DFT results

- tetragonal Ti₂N (P4₂/mnm, #136), Cr interstitial (Crᵢ): r2SCAN atomic magnetic moment of chromium 0 μB, Ω_rel 9.6 Å3, shortest Cr-Ti interatomic distance 1.94 angstrom, shortest Cr-N interatomic distance 2.16 angstrom
- MoN (Pnma), Cr migration by the vacancy mechanism, on Mo's site, paired with a vacancy of Mo, axes b < c < a: PBEsol on r2SCAN geometries magnetic moment of Cr at the transition state 0.3 μB